Calculated properties

Compound & Symmetry & Case & Theory & Remark & Result & experiment \\
\hline
GaN & - & nearest-neighbor H_i–Sn_Ga pair & HSE06 & shallow levels aren't counted & highest stable charge state 2 e; lower limit of the stable charge-state range 0 e & - \\
La2GaN3(001) & C2/c & terminated by N over La, from the bulk band edges & HSE06 & - & electron affinity (EA) 1.96 eV & - \\
Co & P63/mmc & vacancy-mediated Mn diffusion on the Co sublattice, hcp & r2SCAN & In r2SCAN this host's supercell distorts by itself, as its close-packed layers shift by about 0.02 Å into pairs, which gains about 0.3 eV & migration barrier for 3D diffusion 0.70 eV; highest transition-state energy among solute hops 0.22 eV; activation energy for diffusion 2.49 eV & Co (Fm-3m): activation energy of diffusion 55.5 kcal/mol (polycrystal, for Mn, from 1133 K up to Tc) \\
Ba3Si2As4 & C2/c & (11-1) surface, ending in Ba over As, from the bulk band edges & HSE06 & - & electron affinity (EA) 1.27 eV & - \\
Cd4TeSeS2 & I-42m & (110) surface, ending in Cd over 2 S, from the bulk band edges & r2SCAN+rVV10 & - & ionization energy 5.79 eV & - \\
Ca2SnSe3(0001) & P-3m1 & terminated by half a layer of Sn over Se, from the bulk band edges & HSE06 & - & ionization energy 4.49 eV & - \\
Ba5Hf4S13(100) & I4/mmm & terminated by Ba5Hf4S13 over Ba5Hf4S13 & r2SCAN+rVV10 & - & outward relaxation of surface Ba atoms relative to the slab center -0.43 Å; outward relaxation of surface Hf atoms relative to the slab center -0.13 Å & - \\
Ba2NH & R-3m & K_Ba & r2SCAN with HSE06 band edges & - & (3+/2+) thermodynamic transition level above the valence band edge 0.47 eV; (3+/2+) thermodynamic transition level below the conduction band edge 1.51 eV; (2+/-) thermodynamic transition level above the valence band edge 1.04 eV; (2+/-) thermodynamic transition level below the conduction band edge 0.94 eV & - \\
GaP & F-43m & Au migration by the interstitial mechanism, zinc-blende, charge +1 & r2SCAN & - & migration barrier for 3D diffusion 0.51 eV & - \\
AgCu2PSe4 & I-42m & (110) surface, ending in AgPSe2 over Se, from the bulk band edges & r2SCAN & - & ionization energy 5.67 eV & - \\
delafossite AgGaO2 & R-3m & - & r2SCAN & - & formation energy per atom -1.42 eV per atom & - \\
SrTe2F10 & C2/c & La_Sr, defect formation energy minimized over growth conditions & r2SCAN+rVV10 with HSE06 band edges & - & formation energy for EF in the middle of the band gap 0.74 eV & - \\